- amorphous SiO2 film surface with an areal OH density of 4.1/nm², reaction O-H* + HfCl4 → O-HfCl3* + HCl at a full inhibitor layer of (3-aminopropyl)triethoxysilane (bound by APTES + H* → SiC7H18NO2* + C2H6O; 1.4 per nm²), in-plane cell area 1.45 nm², pressure of the gas 10 Pa: transition-state theory on ωB97M-V//r2SCAN+rVV10 (remark: not checked against measurements; from a constrained structure, not a true saddle; one patch of a glass that a learned potential made; the products lie above the transition state; the slab has a lower form; with estimated vibrations) Arrhenius activation energy of the reaction from the adsorbed state (250 °C) 0.12 eV, log10 of the rate constant of the reaction from the adsorbed state in s⁻¹ (250 °C) 12.0, log10 of the reaction probability per collision (250 °C) 0.0